Computed values

- gallium monophosphide (GaP), As_Ga defect, q = +2, defect density 1×10²⁰ cm⁻³, without phonon-carrier scattering: HSE06 (partly with r2SCAN force constants) + T-matrix and Boltzmann transport (remark: the same calculation in r2SCAN missed its lab check on dopants that give free carriers; the defect's scattering is probably a little low) mean phonon-defect scattering rate from the force-constant change alone (0.5 THz) 0.0014 ns⁻¹, mean phonon-defect scattering rate from the force-constant change alone (1 THz) 0.025 ns⁻¹, mean phonon-defect scattering rate from the force-constant change alone (1.5 THz) 0.14 ns⁻¹, mean phonon-defect scattering rate from the force-constant change alone (2 THz) 0.76 ns⁻¹, mean phonon-defect scattering rate from the force-constant change alone (3 THz) 27 ns⁻¹
- Mo(110), with half a layer of O in threefold hollows (2×1), Si atom (in C3H7Cl2Si; bonded to C and 2 Cl, and to O of the surface) of reacted Si(nPr)Cl3 (split into C3H7Cl2Si (on O) and Cl (on Mo)), coverage 0.89 per nm²: PBEsol ΔSCF on r2SCAN+rVV10 geometries (remark: not checked against measurements; other products may be lower) core-level Si 2p3/2 binding-energy shift (relative to Si bonded to C and 3 Cl in gaseous Si(nPr)Cl3, after adding the adsorbate-free surface's work function) -1.19 eV
- individual ruthenium adatom on a two-monolayer pseudomorphic cobalt film on Cu(100): RPBE (remark: the same calculation in r2SCAN+rVV10 missed its lab check on metal adatoms; the added element's arrangement is assumed) adsorption energy from the free atom (negative if bound) -4.635 eV
- amorphous InGaZnO4 with a low mass density of 5.53 g cm⁻³, O atom (bonded to 2 In and 2 Zn; 3.33 Å from the defect) at an O vacancy (charge 0; the missing O was bonded to 3 In and 1 Ga; nearest metals In at 1.7 Å, Ga at 1.8 Å, In at 2.4 Å, In at 2.6 Å and Zn at 3.3 Å): DFT (r2SCAN) (remark: not checked against measurements; a learned potential made the glass; with the core hole its sign may differ) initial-state O 1s binding-energy shift (relative to its element's mean in the defect-free film) -0.23 eV, initial-state O 1s binding-energy shift (relative to the same atom without the defect) 0.12 eV
- amorphous SiO2 with 4.1 OH per nm², reaction O-H* + SiH3Cl → O-SiH3* + HCl, 1.45 nm² cell: ωB97M-V//r2SCAN+rVV10 (remark: r2SCAN+rVV10 missed its lab check on barriers; one patch of a glass that a learned potential made; the adsorbed and transition states count from slightly different forms of the surface; the reference surface relaxed to a lower form; the slab has a lower form) activation barrier (from the adsorbed state) 1.04 eV
- gamma-Nb4N3 (I4/mmm, tetragonal): rev-vdW-DF2 (remark: not checked against measurements) energy of formation -1.14 eV per atom
- amorphous In-Ga-Zn oxide (In:Ga:Zn = 1:3:6), Zn atom (bonded to 3 O; to 4 O without the defect; 2.29 Å from the defect) at an O vacancy holding one H (charge -1; as H on metal; the missing O was bonded to 1 In, 1 Ga and 2 Zn; nearest metals Ga at 1.9 Å, Zn at 2.0 Å, Zn at 2.3 Å, In at 2.9 Å and Zn at 3.5 Å): DFT (r2SCAN) (remark: not checked against measurements; a learned potential made the glass; it may ionize in a larger cell; metals trap two of the electrons, and in HSE06 such forms are almost never as stable as charge +1; without the cell's charged background, about 0.2 eV higher per unit of positive charge; with the core hole its sign may differ) initial-state Zn 1s binding-energy shift (relative to its element's mean in the defect-free film) 0.49 eV, initial-state Zn 1s binding-energy shift (relative to the same atom without the defect) 0.86 eV
- gas-phase reaction Co(vtms)(CO)2(NO) → Co(vtms)(CO)(NO) + CO, vtms: vinyltrimethylsilane: ωB97M(2)//PBE0-D3(BJ) (remark: this method missed its lab check; the functionals disagree widely; far from the other functionals) bond dissociation enthalpy at 298 K 184.6 kJ/mol
- germanium (Ge), Bi_Ge defect, q = +1, defect density 1×10²⁰ cm⁻³, without phonon-carrier scattering: PBEsol (partly with r2SCAN force constants) + T-matrix and Boltzmann transport (remark: the same calculation in r2SCAN missed its lab check on dopants that give free carriers; the host's gap nearly or wholly closes in this functional) mean phonon-defect scattering rate (0.5 THz) 0.065 ns⁻¹, mean phonon-defect scattering rate (1 THz) 2.5 ns⁻¹, mean phonon-defect scattering rate (1.5 THz) 140 ns⁻¹, mean phonon-defect scattering rate (2 THz) 40 ns⁻¹, mean phonon-defect scattering rate (3 THz) 36 ns⁻¹, mean phonon-defect scattering rate (4 THz) 18 ns⁻¹
- CH3N(CH)CH2 on Ni-terminated delta-Ni2Si(100) (axes b < a < c): rev-vdW-DF2 shortest bond from adsorbate C to surface Ni 1.86 Å, longest C-N bond length within the adsorbate 1.47 Å
- hydrogen-passivated silicon (111) surface outside the reaction site, reaction Si2H6(g) → SiH3* + SiH3* (dissociative adsorption) at two neighbouring top atoms (bare Si and bare Si), A = 1.15 nm² per surface cell: r2SCAN+rVV10 Si-Si distance at the transition state (a bond that the reaction forms, shorter of two) 2.48 Å, Si-Si distance at the transition state (a bond that the reaction forms, longer of two) 3.69 Å, Si-Si distance at the transition state (a bond that the reaction breaks) 2.47 Å, lower bound on the transition state's imaginary frequency 154 cm-1
- gas-phase dissociative electron attachment e⁻ + SiCl2(OiPr) → SiCl2⁻ + OiPr: r2SCAN-D4//ωB97X-D3(BJ) (remark: not checked against measurements) thermochemical threshold energy at 0 K 1.88 eV